Calculated properties

- gaseous CrI, name: chromium monoiodide: ωB97M-V//ωB97X-D3(BJ) (remark: a ground state's spin is unsure) Cr 4s AO contribution to the excess-electron MO (optimized anion) 57 %, I 5p AO contribution to the excess-electron MO (optimized anion) 13 %, Cr 3d AO contribution to the excess-electron MO (optimized anion) 13 %, fraction of the excess-electron orbital not spanned by the occupied free-atom shells at the anion equilibrium geometry 15 %, RMS orbital radius of the additional electron in the relaxed negative ion 2.4 angstrom